First-principles data

Task: estimate the transition-state theory on RPBE//r²SCAN+rVV10 result for the reaction O-Fe(iPr-amd)* + HCOOH → O-Fe(O2CH)* + HiPr-amd (co-reactant's ligand exchange; following O-H* + Fe(iPr-amd)2 → O-Fe(iPr-amd)* + HiPr-amd; the grafted Fe is bonded to one O and one OH of the surface; iPr-amd = N,N'-diisopropylacetamidinato) on α-cristobalite SiO2(101) with 4.9 single silanols per nm² (1.63 nm² cell) (remark: r2SCAN+rVV10 missed its lab check on barriers; a lower path may exist).
Answer: log10 of the rate constant of crossing the barrier in s⁻¹ (from the adsorbed state, 100 °C) 11.8 and log10 of the rate constant of crossing the barrier in s⁻¹ (from the adsorbed state, 200 °C) 12.1